Computed values

| crystal | symmetry | system | method | mean atomic volume [Å^3/atom] |
|---|---|---|---|---|
| IrNbPb2O6 | P4/mmm | P4/mmm-type order, 33% pairs of dissimilar atoms | DFT (r2SCAN) | 13.1 |